With DFT (PBEsol), we obtain for the (001) surface of AuSn4Sb in C2/c (8.8 Å film) a work function Φ of 4.2 eV.
Calculations on the (101) face of Mg$_4$HfAg$_5$ in P4/mmm (9.4 Å thick film) with HSE06 hybrid DFT yield a work function Φ of 3.7 eV.